Calculated properties

## beta-Si₃N₄ (P6₃/m), germanium-on-nitrogen substitution (GeN), nitrogen site having 3 silicon neighbours, mean distance 1.73 Å, excess of spin-up over spin-down worth 0 μB at charge +3 and 1 μB at charge +2, charge +3 relaxed to a metastable form
r2SCAN results
remark: one charge is never the lowest (negative U); one vibration describes it poorly; one charge would lose its carrier to a band; such values missed their lab check
ħΩ (charge +3, +3/+2 configuration coordinate): 35 meV
Huang–Rhys S of the final charge state +2 after a vertical transition at the geometry of charge state +3: 40
ħΩ (charge +2, +3/+2 configuration coordinate): 38 meV
free-to-bound emission linewidth at 0 K (electron capture in charge state +3): 0.47 eV

## monoclinic HfO2 (P21/c), Rh on Hf's site, net spin 3 μB at charge +2 and 2 μB at charge +1
r2SCAN results
remark: the same atoms are lower as another defect; the spin is unsure; one charge would lose its carrier to a band; such values missed their lab check
ħΩ (charge +2, +2/+1 configuration coordinate): 26 meV
structural relaxation energy of the q = +1 state from the atomic positions of the q = +2 state: 0.54 eV
Huang–Rhys S of the final charge state +1 after a vertical transition at the geometry of charge state +2: 12
ħΩ (charge +1, +2/+1 configuration coordinate): 30 meV
free-to-bound emission linewidth at 0 K (electron capture in charge state +2): 0.43 eV

## wurtzite GaN (P63mc), vacancy of N, net spin 1 μB at charge +2 and 0 μB at charge +1
r2SCAN results
remark: one charge is never the lowest (negative U); one charge would lose its carrier to a band; such values missed their lab check
ħΩ (charge +2, +2/+1 configuration coordinate): 20 meV
structural relaxation energy of the q = +1 state from the atomic positions of the q = +2 state: 0.84 eV
Huang–Rhys S of the final charge state +1 after a vertical transition at the geometry of charge state +2: 31
ħΩ (charge +1, +2/+1 configuration coordinate): 24 meV
free-to-bound emission linewidth at 0 K (electron capture in charge state +2): 0.40 eV

## monoclinic ZrO₂, germanium-on-zirconium substitution (GeZr), μ_tot(q = +1) = 1 μB, μ_tot(q = 0) = 0 μB
DD-r2SCAN results
remark: such values missed their lab check
ħΩ (charge +1, +1/0 configuration coordinate): 35 meV
structural relaxation energy of the q = 0 state from the atomic positions of the q = +1 state: 1.30 eV
Huang–Rhys S of the final charge state 0 after a vertical transition at the geometry of charge state +1: 30
ħΩ (charge 0, +1/0 configuration coordinate): 39 meV
free-to-bound emission linewidth at 0 K (electron capture in charge state +1): 0.59 eV

## quartz (SiO₂) (P3₂21), copper at an interstitial site (Cuᵢ), M_tot = 1 μ_B at q = +2, M_tot = 0 μ_B at q = +1, metastable state at q = +1
r2SCAN results
remark: such values missed their lab check
ħΩ (charge +2, +2/+1 configuration coordinate): 24 meV
structural relaxation energy of the q = +1 state from the atomic positions of the q = +2 state: 1.21 eV
Huang–Rhys S of the final charge state +1 after a vertical transition at the geometry of charge state +2: 43
ħΩ (charge +1, +2/+1 configuration coordinate): 22 meV
free-to-bound emission linewidth at 0 K (electron capture in charge state +2): 0.58 eV

## InGaZnO4 (P2/m), Li on Zn's site, with its cations ordered, net spin 2 μB at charge +1 and 1 μB at charge 0
HSE06 results
remark: such values missed their lab check
ħΩ (charge +1, +1/0 configuration coordinate): 27 meV
structural relaxation energy of the q = 0 state from the atomic positions of the q = +1 state: 1.16 eV
Huang–Rhys S of the final charge state 0 after a vertical transition at the geometry of charge state +1: 31
ħΩ (charge 0, +1/0 configuration coordinate): 33 meV
free-to-bound emission linewidth at 0 K (electron capture in charge state +1): 0.52 eV

## zincblende InP (F4̄3m), gallium-on-phosphorus substitution (GaP), μ_tot(q = +2) = 2 μB, μ_tot(q = +1) = 3 μB
DD-r2SCAN results
remark: one charge is never the lowest (negative U); the same atoms are lower as another defect; the spin is unsure; such values missed their lab check
ħΩ (charge +2, +2/+1 configuration coordinate): 8 meV
structural relaxation energy of the q = +1 state from the atomic positions of the q = +2 state: 0.60 eV
Huang–Rhys S of the final charge state +1 after a vertical transition at the geometry of charge state +2: 33
ħΩ (charge +1, +2/+1 configuration coordinate): 17 meV
free-to-bound emission linewidth at 0 K (electron capture in charge state +2): 0.24 eV

## wurtzite ZnO, vacancy-hydrogen pair (V_O–Hᵢ), M_tot = 1 μ_B at q = +2, M_tot = 0 μ_B at q = +1, metastable state at q = +1
r2SCAN results
remark: one charge is never the lowest (negative U); the pair isn't bound at some charges; one charge would lose its carrier to a band; such values missed their lab check
ħΩ (charge +2, +2/+1 configuration coordinate): 12 meV
structural relaxation energy of the q = +1 state from the atomic positions of the q = +2 state: 1.00 eV
Huang–Rhys S of the final charge state +1 after a vertical transition at the geometry of charge state +2: 48
ħΩ (charge +1, +2/+1 configuration coordinate): 17 meV